Computed values

elementary step Al(CH₃)Cl₂* → AlCl₂* + CH₃* on NiAl(110) with mixed Al/Ni termination
functional: RPBE//rev-vdW-DF2
remark: this method puts whole depositions too far uphill
ΔE_rxn (species adsorbed separately): 0.55 eV